First-principles data

diffusion of the pair of substitutional P and a vacancy on Co sites along the Σ5 (310)[001] symmetric tilt grain boundary in fluorite CoSi2 by RPBE (remark: not checked against measurements; the defect's lowest form includes an antisite, and might come apart) => segregation energy from the same defect in bulk CoSi2 (negative if bound) -2.35 eV